Calculated properties

Q: What does DFT-HSE06 give for Ag incorporated on the Hf sublattice in HZO (space group Pc, no. 7) (polar orthorhombic phase, Hf and Zr in alternate (001) planes, charge 0, spin 1/2, about C1 symmetry, nucleus: Zr with 7 O at 2.09 to 2.26 Å, 2.09 Å from the atom with the most spin) (remark: not checked against measurements)?
A: The CQ(⁹¹Zr) is -34.1 MHz and the electric field gradient asymmetry parameter is 0.73.

Task: estimate the DFT-HSE06 result for Ca incorporated on the Zr sublattice paired with Ti incorporated on the Zr sublattice in monoclinic zirconia (space group P21/c, no. 14) (charge -1, spin 1/2, about C1 symmetry, nucleus: Zr with 7 O at 1.99 to 2.35 Å, 2.19 Å from the atom with the most spin) (remark: this charge is never the stable one).
Answer: CQ(⁹¹Zr) -39.7 MHz, electric field gradient asymmetry parameter 0.37, Voronoi atomic spin population ρ -0.016 electrons, spin-up minus spin-down s occupation in the atom's PAW sphere -0.003 electrons, p-projected spin magnetization within the atom's PAW sphere -0.001 electrons and atomic d spin population ρd (PAW sphere) -0.012 electrons